Calculated properties

crystal  symmetry  method  remark  formation energy referenced to the P42/mnm phases of HfO2 and SiO2 [meV atom⁻¹]
hafnium silicate (HfSiO4)  I41md  r2SCAN+rVV10  doubtful: it includes the strain energy of another functional's geometry  174.8